First-principles data

DFT-PBEsol predicts that Li2HgSiS2Se2 (Fmm2) (remark: without LO-TO splitting) has a highest zone-center phonon frequency of 490 cm-1.
DFT-PBEsol gives CaMgTi4O10 (Amm2) (+0.5% uniaxial strain along [001]) a calculated band gap of 2.72 eV.